Task: estimate the Boltzmann transport with scattering in proportion to the density of states (r2SCAN's bands fitted to HSE06's, with spin-orbit coupling) result for rhombohedral InGaTe2 (space group R3m) (temperature: 600, bands: hse06, doping: 19).
Answer: Seebeck coefficient with 10¹⁹ electrons per cm³ at 600 K, with scattering in proportion to the density of states -318 μV/K and Seebeck coefficient with 10¹⁹ holes per cm³ at 600 K, with scattering in proportion to the density of states 178 μV/K